First-principles data

According to r²SCAN on r²SCAN+rVV10 geometries, one H2O molecule in amorphous SiO2 of low density (at one cell's lowest site, centred 2.99 Å from the nearest atom of the undisturbed glass, closest contact H to O 2.39 Å) (remark: not checked against measurements; the glass is a bond-switching model) has a solution energy (from the free gas, negative if bound) of -0.38 eV.